Task: estimate the r2SCAN+rVV10 result for Fe1 Sb2 Tb6 [#189].
Answer: ρλ product along the least favorable axis 35.8 ×10⁻¹⁶ Ω m² and spin polarization P of the electric current -12 %

Q: What does r2SCAN+rVV10 give for Cs1 Mg4 Sb3 [#123]?
A: The first-neighbor distance r(Mg–Sb) is 2.81 Å and the first-neighbor distance r(Cs–Sb) is 4.08 Å.